* Ti2RuCoSi2 (Pmn21), (100) surface, 7.6 Å film: DFT (r2SCAN) mean NN distance 2.341 Å, film thickness (nucleus to nucleus) 6.193 Å, minimum nearest-neighbour distance 2.167 Å
* ZrV3C4 (R-3m, No. 166), (11-20) slab, 4.5-Å-thick slab: DFT (r2SCAN) mean NN distance 2.039 Å, film thickness (nucleus to nucleus) 3.164 Å, minimum nearest-neighbour distance 1.947 Å